Calculated properties

Crystal & Case & Theory & Remark & Result \\
\hline
gas-phase dissociative ionization e⁻ + CrO2HEt → CrO2H⁺ (rearranged) + C2H5 + 2 e⁻ & - & r²SCAN-D4//ωB97X-D3(BJ) & not checked against measurements; the double hybrid and the other functionals disagree & thermochemical threshold at 0 K 10.20 eV \\
a-Si$_3$N$_4$ with 4.3 NH$_2$/nm² and 4.3 NH/nm² & surface Si atom (bonded to 3 N, and to F of the adsorbate; 2.3 Å below the adsorbate-free surface's top heavy atom) beside reacted SiF4 (split into F3Si (on N) and F (on Si)), surface coverage 0.86 nm⁻² & r²SCAN on r²SCAN+rVV10 geometries & one small patch, and a learned potential made the glass; the surface is metastable, as it has a lower form; other products may be lower & ground-state QTAIM charge of Si 3.12 e; q$_{Bader}$(Si) with the core hole (hole charge included) 3.17 e \\
HfO$_2$($\bar{1}$11) (monoclinic phase, bare surface) & ligand transfer O* + Hhfac → O-H* + hfac*, which hands hfac to a top Hf atom (originally bonded to 6 O), in-plane supercell area: 1.31 nm2 & HSE06-D3(BJ)//r²SCAN+rVV10 & not checked against measurements & adsorption energy of the reactant in the initial state, negative when bound -1.17 eV; ΔE from the separated reactants to the product -2.41 eV; reaction energy (from the separated reactants to the product, in the surface's lowest form found) -3.00 eV \\
self-trapped holes (a peroxide at charge +2) in amorphous Ga2O3 & on atoms within a few Å of an O site at the top of the valence band, originally bonded to Ga at 1.87 Å, Ga at 1.98 Å, Ga at 2.07 Å, Fermi level at the conduction band minimum, against the perfect film & HSE06 & a learned potential made the glass; not checked against measurements, and a related check on crystals missed; one site in one model & E$_f$ (q = +2) 4.39 eV \\